Calculated properties

| crystal | symmetry | system | functional | C<sub>Q</sub>(⁶⁹Ga) [MHz] | Voronoi atomic spin population ρ [electrons] |
|---|---|---|---|---|---|
| wurtzite GaN | P63mc | Al on Ga's site next to Fe on Ga's site, charge 0, spin 5/2, about C1 symmetry, nucleus: Ga with 4 N at 1.94 to 1.96 Å, 3.17 Å from the atom with the most spin | DD-PBE0 on HSE06 geometries | 4.08 | 0.009 |